We ran PBE on a neutral S-on-Ge antisite in a sheet of GeS (32-atom cell) (remark: doubtful) and found that its IP is 5.0 eV.

When the (11-20) surface of WMo2N3 in P-6m2 (7.1 Å film) is calculated with PBE, the vacuum work function is 4.4 eV.